Calculated properties

Formula, Symmetry, Case, Functional, Remark, Result
monoclinic hafnium(IV) oxide, P2_1/c, "substitutional nitrogen impurity at the oxygen site neighboring a substitutional tantalum impurity at the hafnium site, most favourable atomic arrangement for each defect charge", HSE06, the supercell may bias an open shell's anisotropy; not checked against measurements, "dE_f/dε_∥ ((001) biaxial strain, tension positive, charge state -1, E_F = E_VBM) -29 meV/%; strain derivative of the defect formation energy under uniaxial tension along [100], charge state -1, Fermi level at the VBM -49 meV/%"
α-aluminum(III) oxide, R-3c, "substitutional gallium impurity at the aluminum site neighboring a substitutional nitrogen impurity at the oxygen site, most favourable atomic arrangement for each defect charge", r2SCAN, the supercell may bias an open shell's anisotropy; not checked against measurements, "biaxial strain coefficient of the formation energy, (001) plane, tensile strain positive, charge state q = 0 -141 meV/%; lowest slope of formation energy vs. tensile strain among defect orientations, uniaxial stress along [100], charge 0 -74 meV/%; highest slope of formation energy vs. tensile strain among defect orientations, uniaxial stress along [100], charge 0 -33 meV/%"